wurtzite GaN, complex formed by a N vacancy defect and a Li substitutional on Ga, charge -1 by r2SCAN (remark: such values missed their lab check, which had only other elements) → Ga 2p initial-state CLS (binding-energy scale, perfect-crystal reference) of one atom at a distance of 2.4 Å from the defect centre 0.21 eV, Ga 2p ΔBE (initial state, defective minus perfect crystal, 2-atom average at 2.5 Å from the defect center) 0.21 eV, Ga 2p ΔBE (initial state, defective minus perfect crystal, 5-atom average at 3.3 Å from the defect center) -0.62 eV, Ga 2p ΔBE (initial state, defective minus perfect crystal, 3-atom average at 3.9 Å from the defect center) -0.60 eV
zinc-blende GaP (space group F-43m), complex formed by a Si substitutional on Ga and a Mg substitutional on Ga, charge 0 by r2SCAN (remark: such values missed their lab check, which had only other elements; one k-point can split like atoms by about 0.3 eV) → Ga 2p ΔBE (initial state, defective minus perfect crystal, 2-atom average at 5.1 Å from the defect center) 0.18 eV, Ga 2p initial-state CLS (binding-energy scale, perfect-crystal reference) of one atom at a distance of 5.8 Å from the defect centre 0.13 eV
beta-Ga2O3, complex formed by interstitial Li and a S substitutional on O, charge +1, on the O site with 3 Ga at 1.84 to 1.94 Å by r2SCAN (remark: such values missed their lab check, which had only other elements) → Ga 2p initial-state CLS (binding-energy scale, perfect-crystal reference) of one atom at a distance of 3.8 Å from the defect centre 0.48 eV, Ga 2p initial-state CLS (binding-energy scale, perfect-crystal reference) of one atom at a distance of 3.9 Å from the defect centre 0.43 eV